Simulation summary

Task: estimate the r2SCAN result for the rearranged defect that replaces one Al with Cl in AuAl [P2₁/m, #11] (lattice parameter β = 92 deg) (remark: not checked against measurements).
Answer: ΔEf relative to substitutional Cl on the Al sublattice, at the 2e Al site with its closest neighbour Au at 2.61 Å -0.17 eV and ΔEf relative to substitutional Cl on the Al sublattice, at the 2e Al site with its closest neighbour Au at 2.59 Å -0.34 eV